| crystal | space group | system | method | net magnetic moment μ [μ_B/atom] |
|---|---|---|---|---|
| americium oxychloride | No. 129 | uniaxial ε_[110] = +2.25%, ε⊥ = 0 | HSE06 | 2.0 |